Computed values

Task: estimate the r2SCAN+rVV10 with HSE06 band edges result for cubic barium fluoride (110)/cubic calcium pyrotantalate (110).
Answer: valence band discontinuity ΔEv (positive if higher in BaF2) -3.13 eV and conduction band discontinuity ΔEc (positive if higher in BaF2) 1.99 eV

Task: estimate the r2SCAN+rVV10 result for tetragonal Ga2AsP(100) [zincblende (110)] covered by tetragonal AlGaAs2(100) [zincblende (110)].
Answer: work of separation W_sep 2.07 J/m^2, shortest nearest-neighbour distance across the interface 2.37 Å and interface dipole -0.106 eV

Task: estimate the r2SCAN+rVV10 result for cubic barium fluoride (111) covered by cubic calcium fluoride (111).
Answer: work of separation W_sep 0.406 J/m^2, shortest nearest-neighbour distance across the interface 2.20 Å and interface dipole 0.456 eV

Q: What does r2SCAN+rVV10 with HSE06 band edges give for Fm-3m SrS(100) on P-3m1 BaMg2Sb2(0001)?
A: The valence band discontinuity ΔEv (positive if higher in SrS) is -2.00 eV and the conduction band discontinuity ΔEc (positive if higher in SrS) is 0.254 eV.

Task: estimate the r2SCAN+rVV10 result for rhombohedral RbLaO2(10-14) covered by tetragonal tin dioxide (100).
Answer: work of separation W_sep 0.489 J/m^2, shortest nearest-neighbour distance across the interface 2.80 Å and interface dipole 2.14 eV

Task: estimate the r²SCAN result for a (120)-oriented Pd4InSn surface [No. 26].
Answer: specific surface energy 1.29 J/m^2

Task: estimate the r2SCAN+rVV10 result for tetragonal BaHfN2(001) covered by cubic strontium fluoride (110), fit 2.
Answer: work of separation W_sep 0.446 J/m^2, shortest nearest-neighbour distance across the interface 2.89 Å and interface dipole -0.113 eV

Task: estimate the r2SCAN+rVV10 with HSE06 band edges result for cubic titanium nitride (100) on top of monoclinic Ga4GeO8(20-1) (remark: this method failed a lab check: a barrier's change between two metals on one substrate).
Answer: n-SBH -0.335 eV and p-SBH 4.58 eV

Task: estimate the r2SCAN+rVV10 result for cubic potassium bromide (100) covered by monoclinic Ta2Te3(20-1).
Answer: shortest nearest-neighbour distance across the interface 3.62 Å and interface dipole 0.301 eV

Task: estimate the r2SCAN+rVV10 result for an iridium(001) coating on vanadium nitride (110) (rock salt type).
Answer: work of separation W_sep 4.11 J/m^2, Wad (capped at 2γ_metal) 4.11 J/m^2, contact angle (CA) 81.0 degrees and interfacial separation 1.89 Å

Task: estimate the r2SCAN+rVV10 result for Fm-3m CaF2(111) on R-3 NaBiO3(0001).
Answer: work of separation W_sep 0.284 J/m^2, shortest nearest-neighbour distance across the interface 2.22 Å and interface dipole 0.759 eV

Task: estimate the r2SCAN with HSE06 band edges result for TiC on BAs(110) (remark: this method failed a lab check: a barrier's change between two contacts on one III–V crystal; this method failed a lab check: a barrier's change between two nitrides or other such compounds on Si or Ge).
Answer: n-SBH 1.15 eV and p-SBH 0.614 eV

Q: What does r2SCAN+rVV10 with HSE06 band edges give for R-3c Ti2O3(01-12) on P63mc AlN(11-20) (remark: this method failed a lab check: a barrier's change between two metals on one substrate)?
A: The n-SBH is 2.13 eV and the p-SBH is 3.52 eV.

Q: What does r2SCAN+rVV10 with HSE06 band edges give for cubic aluminum arsenide (110)/monoclinic barium dititanate (10-1)?
A: The valence band discontinuity ΔEv (positive if higher in AlAs) is 2.75 eV and the conduction band discontinuity ΔEc (positive if higher in AlAs) is 1.16 eV.

Task: estimate the r²SCAN result for Co3Si5P [No. 164] (species: O2, start: crystal).
Answer: O2 uptake by weight in the first reaction step 21.4 %

Q: What does r2SCAN+rVV10 with HSE06 band edges give for tungsten(111) (Im-3m) on top of cubic rubidium telluride (111) (remark: this method failed a lab check: a barrier's change between two metals on one substrate)?
A: The n-SBH is -0.0311 eV and the p-SBH is 2.55 eV.